unsupported (100) nanosheet comprising 2 cationic layers of orthorhombic Pca21-HfO₂, polar axis c, in-plane lattice relaxed, with areas as cut, bare | HSE06 on r2SCAN+rVV10 geometries (remark: not checked against measurements; the film left that phase as it relaxed, and what it became depends on the search; the k-mesh can miss a band edge) | average ionization potential of the two surfaces 9.54 eV | average electron affinity (EA) of the top and bottom surfaces 2.75 eV | theoretical energy band gap (counting any surface states) 6.79 eV